LaBi3Te6 in P21/m, (10-1) surface by r2SCAN+rVV10 => ionization potential 4.5 eV